trigonal CoPdTeO6 in P-31c, no. 163; r²SCAN+U shifted to the HSE06 gap; n(0) 2.40; clamped-ion dielectric permittivity ε(∞) 5.76; index of refraction at 589 nm 2.56; long-wavelength Δn 0.249; birefringence (λ = 589 nm) 0.307; constringence 9.7
orthorhombic SrGdAgTe3 in Cmcm, no. 63; r²SCAN+rVV10 shifted to the HSE06 gap; n(0) 2.87; clamped-ion dielectric permittivity ε(∞) 8.24; index of refraction at 589 nm 3.37; long-wavelength Δn 0.025; birefringence (λ = 589 nm) 0.076; threshold energy for direct absorption of 1 per micrometer 1.77 eV